DFT-PBEsol predicts that polar orthorhombic (Pca21) Hf0.5Zr0.5O2 with Tm on 12.5% of the cation sites and compensating vacancies on 3.12% of the O sites (at zero stress, single quasirandom Hf14Zr14Tm4O62 supercell without domain walls, tensor axes: 1 long axis, 3 along P (P = 0 in fluorite)) (remark: not checked against measurements) has a d31 piezoelectric coefficient of 3.2 pm/V, a d32 piezoelectric coefficient of -3.6 pm/V, a d15 piezoelectric coefficient of 4.5 pm/V and a d24 piezoelectric coefficient of 11.6 pm/V.

DFT-r2SCAN predicts that polar orthorhombic Hf0.5Zr0.5O2 (space group Pca2_1) with 6.25% of the cations replaced by Y and 6.25% by P (at zero stress, single quasirandom Hf14Zr14Y2P2O64 supercell without domain walls, tensor axes: 1 long axis, 3 along P (P = 0 in fluorite)) (remark: not checked against measurements) has a d31 piezoelectric coefficient of -4.6 pm/V, a d32 piezoelectric coefficient of -4.4 pm/V, a d15 piezoelectric coefficient of -1.5 pm/V and a d24 piezoelectric coefficient of 9.2 pm/V.

DFT-HSE06 gives polar orthorhombic (Pca21) Hf0.5Zr0.5O2 with Ag on 6.25% of the cation sites and compensating vacancies on 4.69% of the O sites (at zero stress, single quasirandom Hf15Zr15Ag2O61 supercell without domain walls, tensor axes: 1 long axis, 3 along P (P = 0 in fluorite)) (remark: not checked against measurements) a d31 piezoelectric coefficient of 6.9 pm/V, a d32 piezoelectric coefficient of -5.9 pm/V, a d15 piezoelectric coefficient of 7.1 pm/V and a d24 piezoelectric coefficient of 13.1 pm/V.